Experimentally, Er on Si has a Schottky barrier for electrons of 0.39 eV (n-type Si, contact is silicide formed by reaction of the metal) and a Schottky barrier for holes of 0.68 eV (p-type Si, not corrected for image force, I-V). Calculations on the Er/Si (100) metal-semiconductor junction with r²SCAN with HSE06 band edges (remark: 4f levels left out) yield an electron barrier of 0.0251 eV and a hole barrier of 1.09 eV.
Calculations on a WSi2 (101) contact to Pb2OClF (001), fit 4 with r²SCAN+rVV10 with HSE06 band edges (remark: this method failed a lab check: a barrier's change between two metals on one substrate) yield an electron barrier of 0.713 eV and a hole barrier of 2.62 eV.